Simulation summary

## barium stannate (space group C2/m, #12)
r²SCAN+rVV10 results
average nearest-neighbor distance at the 3-coordinate Ba site: 2.536 Å

## BaPbCdO₂Cl₂ (space group Cm, #8)
r²SCAN results
remark: doubtful: two programs disagree under PBEsol
average nearest-neighbor distance at the 3-coordinate Ba site: 2.591 Å